4H-SiC (P6₃mc), V_{Si}-O_{C} pair, 4H polytype, charge +1, spin 3/2, on the hexagonal site of C and the quasi-cubic site of Si, about Cs symmetry, nucleus: Si with 4 C at 1.84 to 1.89 Å, 1.84 Å from the atom with the most spin, mean of 3 alike
functional: HSE06
remark: a state with opposed spins is lower; not HSE06's ground state; the isotropic part lacks core polarization
isotropic part of the ²⁹Si hyperfine tensor: 11.3 MHz
²⁹Si anisotropic HFCC A_aniso (A∥ = A_iso + 2A_aniso): 0.11 MHz

zinc blende SiGe (F4̄3m), Hᵢ-B_{Ge} pair, an ordered alloy, charge -1, spin 1/2, about C3v symmetry, nucleus: Si with 1 B at 2.05 Å and 3 Ge at 2.40 to 2.44 Å, 4.05 Å from the atom with the most spin, mean of 3 alike
functional: PBEsol on HSE06 geometries
remark: this charge is never the stable one; probably depends on the cell's size; the isotropic part lacks core polarization
isotropic part of the ²⁹Si hyperfine tensor: 3.93 MHz
²⁹Si anisotropic HFCC A_aniso (A∥ = A_iso + 2A_aniso): -0.42 MHz

low quartz (SiO₂), C_{Si}-B_{Si} pair, charge 0, spin 1/2, about C1 symmetry, nucleus: Si with 4 O at 1.60 to 1.66 Å, 1.66 Å from the atom with the most spin
functional: HSE06
remark: the isotropic part lacks core polarization
isotropic part of the ²⁹Si hyperfine tensor: 39.6 MHz
²⁹Si anisotropic HFCC A_aniso (A∥ = A_iso + 2A_aniso): 0.90 MHz

Si, N_{Si}-C_{Si} pair, charge 0, spin 1/2, about C3v symmetry, nucleus: Si with 4 Si at 2.35 to 2.36 Å, 4.03 Å from the atom with the most spin, mean of 3 alike
functional: r2SCAN on HSE06 geometries
remark: sensitive to the k-mesh; the isotropic part lacks core polarization
isotropic part of the ²⁹Si hyperfine tensor: 4.50 MHz
²⁹Si anisotropic HFCC A_aniso (A∥ = A_iso + 2A_aniso): -0.66 MHz

β-Si3N4 (P63/m), interstitial Ti, charge 0, spin 1, about Ci symmetry, nucleus: Si with 4 N at 1.73 to 1.74 Å, 3.47 Å from the atom with the most spin, mean of 2 alike, the higher in isotropic coupling's size of 2 such
functional: r2SCAN on HSE06 geometries
remark: this charge is never the stable one; the isotropic part lacks core polarization
isotropic part of the ²⁹Si hyperfine tensor: -13.1 MHz
²⁹Si anisotropic HFCC A_aniso (A∥ = A_iso + 2A_aniso): -0.44 MHz

monoclinic HfO2 (P21/c), C on O's site next to Si on Hf's site, charge +1, spin 1/2, on the O site with 4 Hf at a mean 2.20 Å, about C1 symmetry, nucleus: Si with 3 O at 1.64 to 1.67 Å and 1 C at 1.85 Å, part of the defect, 1.85 Å from the atom with the most spin
functional: HSE06
remark: this charge is never the stable one; the isotropic part lacks core polarization
isotropic part of the ²⁹Si hyperfine tensor: 42.1 MHz
²⁹Si anisotropic HFCC A_aniso (A∥ = A_iso + 2A_aniso): -3.33 MHz

sinoite (Si₂N₂O), Hᵢ-O_{N} pair, charge +1, spin 1/2, about C1 symmetry, nucleus: Si with 1 O at 1.62 Å and 3 N at 1.72 to 1.73 Å, 2.85 Å from the atom with the most spin
functional: HSE06
remark: this charge is never the stable one; the isotropic part lacks core polarization
isotropic part of the ²⁹Si hyperfine tensor: -1.18 MHz
²⁹Si anisotropic HFCC A_aniso (A∥ = A_iso + 2A_aniso): -0.54 MHz